When an N atom (in NH2; bonded to 2 H, and to 2 Cu of the surface; one of 2 alike) of the adsorbed product of the step N2H4 → NH2* + NH2* (N2H4 dissociates at its N-N bond) on bare Cu(110) (coverage 0.93 per nm²) is calculated with r²SCAN ΔSCF on r²SCAN+rVV10 geometries (remark: the product may have lower forms), the N 1s BE (vs. EF, one-point calibration to experiment) is 397.67 eV. When Sn on Ga's site with added H (charge 0; 1.1 Å into the amorphous InGa3Zn2O8 from the interface; nearest its centre are O at 1.1 Å, H at 1.9 Å and Sn at 1.9 Å) in a stack of a-Al2O3 on a-InGa3Zn2O8 is calculated with PBEsol on HSE06 geometries (remark: atoms' shifts narrowly missed their lab check; one small model of the interface), the change in initial-state Al 2p binding energy caused by the defect at one atom 3.5 Å from its centre is -0.09 eV, the change in initial-state Zn 2p binding energy caused by the defect at one atom 3.6 Å from its centre is -0.05 eV, the change in initial-state O 1s binding energy caused by the defect at one atom 3.8 Å from its centre is -0.08 eV and the change in initial-state O 1s binding energy caused by the defect at one atom 4.0 Å from its centre is 0.18 eV. We ran r²SCAN+rVV10 on the ligand transfer F* + HI → I* + HF, which hands I to a top Li atom (originally bonded to 5 F) on LiF(100) (1.18 nm² cell) (remark: not checked against measurements; the ligand ends on another atom) and found that its reaction energy at infinite separation of both reactants and products is 0.48 eV. When diffusion of the Ir vacancy along the coincidence interface of IrAl(110) with O-terminated α-quartz SiO2(0001) (domain-matched at 10:6 surface unit cells, 0° twist, SiO2 carrying strains of 1.4% and -0.6%) is calculated with PBEsol (remark: the same calculation in r2SCAN missed its lab check; an idealized interface), the migration energy along [001] is 3.42 eV, the migration energy along [1-10] is 2.76 eV, the lowest activation energy for migration along the boundary minus that in the bulk is -1.81 eV and the migration barrier in the easiest direction minus the bulk's, plus the segregation energy is -1.99 eV. We ran detailed balance with unit sticking on optB88-vdW//rev-vdW-DF2 on Al(N(CH3)2)2(Me-amd) adsorbed on Al/Cu-terminated θ-CuAl2(101) (Me-amd: N,N'-dimethylacetamidinate) (remark: the same calculation in rev-vdW-DF2 missed its lab check on binding energies) and found that its log10 k_des (s⁻¹) at 200 °C is -1.6, its log10 k_des (s⁻¹) at 300 °C is 2.6 and its log10 k_des (s⁻¹) at 400 °C is 5.5. We ran r²SCAN with semicore states on an O atom (bonded to 3 Ga at 1.91 to 2.03 Å) in amorphous Ga2O3 (a-Ga2O3) (quenched structure 7, no defects) (remark: such values missed their lab check; a learned potential made the glass) and found that its ¹⁷O quadrupolar coupling constant C_Q is 3.21 MHz. We ran r²SCAN ΔSCF on a Ga atom (neighbours O at 1.85, 1.96, 2.03 and 2.04 Å; H at 1.75 Å; nearest metal Ga at 2.94 Å; 1.75 Å from the defect) at an O vacancy holding two H (charge +2; as one H on metal and a hydroxyl; the missing O was bonded to 1 In and 2 Ga; nearest metals Ga at 1.9 Å, In at 2.2 Å, Ga at 2.5 Å, Ga at 2.8 Å and Ga at 3.6 Å) in amorphous indium-gallium oxide (1:2 In:Ga) (remark: not checked against measurements; a learned potential made the glass; without the cell's charged background, about 0.2 eV higher per unit of positive charge) and found that its ΔBE(Ga 2p) relative to the Ga mean in the defect-free film is 0.31 eV. When a C atom (bonded to 3 H and In; one of 3 alike) of intact adsorbed InMe3 on amorphous Si2N2O surface with NH2, OH and NH densities of 1.7, 3.4 and 3.4 nm⁻², respectively (areal coverage of 0.85 per square nanometer) is calculated with r²SCAN ΔSCF on r²SCAN+rVV10 geometries (remark: its lab check passed, but had no case like this; one small patch, and a learned potential made the glass; the surface is metastable, as it has a lower form), the BE(C 1s) relative to E_vac of the surface prior to adsorption (single-line experimental calibration) is 288.16 eV. When an Al vacancy near the pseudomorphic Al0.25Ga0.75N/GaN(0001) interface (Al0.25Ga0.75N side of interface 2, which is the N-polar (000-1) face of GaN, 3.5 Å in, 4 N nearest neighbours) is calculated with TASK (remark: one site in one model; one charge is only metastable; the defect moves or rebonds away from this site; a broken-symmetry spin state; the same calculation in HSE06 missed its lab check), the trap energy ET − EV for the +2/+1 transition, with respect to the GaN valence band is -0.33 eV. When a Sc-on-Si substitution paired with a P-on-Si substitution in 4H-silicon carbide (4H polytype, charge 0, C1 symmetry, atom: the defect's P, with 4 C as neighbours) is calculated with r²SCAN, the Einstein wavenumber ν̃_E in the stiffest direction with the remaining atoms held fixed is 557 cm-1, the Einstein wavenumber along the intermediate principal axis (all other atoms fixed) is 508 cm-1 and the single-atom vibrational frequency in the softest direction with all other atoms frozen is 500 cm-1. When CF3C(O)CC(CF3)O adsorbed on Al/Cu-terminated η2-CuAl(001) (axes b < c < a) is calculated with RPBE//rev-vdW-DF2 (remark: the same calculation in rev-vdW-DF2 missed its lab check), the formation energy relative to H2O(g), CH4(g), HF(g) and H2(g) is 10.33 eV. We ran RPBE//r²SCAN+rVV10 on the etch step (*N)2(*NH)SiF + HF(g) + H2O(g) → (*N)(*NH)SiF2 + *NH + H2O(g) (HF breaking the Si-N back bond (to *N), with H2O as the proton's relay) on F/NH-terminated β-Si3N4(0001) (6.0 F/nm², 6.0 NH/nm²) (1.50 nm² supercell) (remark: not checked against measurements) and found that its coadsorption energy E_coads of both reactant molecules (negative = bound) is -0.33 eV, its energy of reaction for infinitely separated reactants and products is 0.80 eV, its ΔE on going from isolated reactants to isolated products at the preferred site among those tested is 0.08 eV and its adsorbed product complex energy with respect to the isolated reactants is 0.75 eV. When the aqueous conversion of [Hg(NO3)2(H2O)4] (distorted octahedral, singlet, ligand bound by 2 O) to [Hg(NO3)2(H2O)2] (seesaw, singlet, ligand bound by 2 O) (balanced by liquid water; ligand, in any protonation state: nitrate) is calculated with r²SCAN-D4/SMD//B3LYP-D4 with no outer waters (remark: not checked against measurements), the standard Gibbs energy change (ΔG°, 25 °C) is -9.3 kJ/mol. When the reaction N-H* + MoO2Cl2 → N-MoO2Cl* + HCl (first ligand exchange) on θ-TaN(0001), with a full layer of NH in the places of the next N (surface cell area 0.89 nm²) is calculated with r²SCAN+rVV10 (remark: this method missed its lab check on barriers; a higher saddle may lie on the way; a lower path may exist; its electronic state is in doubt), the energy of the transition state above the separated reactants is 0.04 eV. We ran harmonic transition-state theory on RPBE//rev-vdW-DF2 on cyclo[CH(SiI)CHCHCHCH](ads) → Cp(ads) + SiI(ads) on tetragonal MoSi2(110) with Mo/Si termination (remark: the saddle has no imaginary mode on a rigid slab; the barrier may be too low, as DFT didn't follow the whole path; a much lower path may exist) and found that its lg(k_fwd/s⁻¹) at 200 °C is 6.0, its lg(k_fwd/s⁻¹) at 300 °C is 7.5, its lg(k_fwd/s⁻¹) at 400 °C is 8.5 and its log10(k_rev/s⁻¹) at 300 °C, per site at unit coverages is 8.4. When a missing Cd atom in sphalerite-type cadmium telluride (net magnetization 1 μB (q = -1), 0 μB (q = -2)) is calculated with HSE06 (remark: one charge is never the lowest (negative U); from an extrapolated curve; such values missed their lab check), the ΔE_rel at q = -1, initial geometry q = -2 is 0.17 eV and the SHR in charge state -1, from the geometry of charge state -2 is 25. When monolayer MgCl2 on monolayer PtSe2 (parallel, AbC AbC stacking) (bottom-up stacking notation, uppercase anions, strained into a commensurate 1×1 cell) is calculated with LDA (remark: not checked against measurements), the calculated bandgap is 1.3 eV. We ran harmonic transition-state theory on RPBE//rev-vdW-DF2 on SiF2I2* → SiFI2* + F* on the Ni/Si-terminated NiSi(010) surface (lattice parameters b < a < c) (remark: the path may rise further; only an estimate, as no saddle converged; the reactant is unbound in this method, so this means little) and found that its lg(k_fwd/s⁻¹) at 200 °C is 8.5, its lg(k_fwd/s⁻¹) at 300 °C is 9.1 and its lg(k_fwd/s⁻¹) at 400 °C is 9.5. When single H atom on free-standing 1H-WS2 (monolayer), two S vacancies, one per face, at the shortest possible distance is calculated with r²SCAN+rVV10 (remark: barely checked against measurements), the energy released on binding the free atom at its most stable site is 2.52 eV, the adsorption energy referenced to ½ H2, at the deepest site is -0.20 eV and the relative stability vs an adatom on the pristine sheet at the deepest site (negative = more stable) is -2.06 eV. We ran PBEsol on the band of the rock of AsH2 bonded to Si (one mode per cell) at the reacting site after the step AsH3(g) → AsH2* + H* (at the two atoms of one dimer (bare Si and bare Sn)) on clean (2 × 1) Si(001) surface (2.4 nm² supercell) (remark: not checked against measurements; the product may have lower forms; rough, from few k-points) and found that its in-plane infrared intensity Ix + Iy per cell is 38 km/mol. When Cd substituting for W in free-standing monolayer 2H-WS2 is calculated with HSE06 (remark: a lower bound, as the guest's own compounds aren't counted; not checked against measurements), the E_form (neutral, W-rich, hcp Cd reservoir) is 6.30 eV and the E_form (neutral, S-rich, hcp Cd reservoir) is 3.55 eV. We ran r²SCAN+rVV10//rev-vdW-DF2 on CO adsorbed on Al/Co-terminated CoAl(110) precovered with 13.2 Al per nm² (0.91 nm² cell) (remark: the same calculation in rev-vdW-DF2 missed its lab check on clean surfaces; the slab's lower magnetic state isn't used) and found that its adsorbate binding energy (negative = attractive) is -1.49 eV and its E_ads − E_ads(clean surface), positive if weaker is 1.04 eV. When the reaction Zr(OH)2* + 2 F* → ZrF2(OH)2(g) at the added Zr atom (originally bonded to 6 F) on β-ZrF4(100) with one added ZrF4 unit (1.54 nm² cell) is calculated with HSE06-D3(BJ)//r²SCAN+rVV10 (remark: not checked against measurements), the energy required for desorption of the etch product is 2.18 eV. When a Ta atom (bonded to 4 N, and to 2 Si of the surface) of intact adsorbed Ta(NtBu)(NEt2)3 on clean C54-TiSi2(001) (areal coverage of 0.64 per square nanometer) is calculated with r²SCAN ΔSCF on r²SCAN+rVV10 geometries (remark: not checked against measurements; the thin slab distorts; the surface is metastable, as it has a lower form; partly dissociated, with a bond stretched by over 18%; at best metastable, as a reacted form is lower; a bond of the surface opens; less sure for a transition metal in a compound), the core-level Ta 4f7/2 binding-energy shift (relative to Ta bonded to 4 N in gaseous Ta(NtBu)(NEt2)3, after adding the adsorbate-free surface's work function) is -1.14 eV, the initial-state part of the Ta 4f7/2 shift (relative to Ta bonded to 4 N in gaseous Ta(NtBu)(NEt2)3, after adding the adsorbate-free surface's work function) is 1.26 eV and the final-state (screening) part of the Ta 4f7/2 shift (relative to Ta bonded to 4 N in gaseous Ta(NtBu)(NEt2)3, after adding the adsorbate-free surface's work function) is -2.40 eV.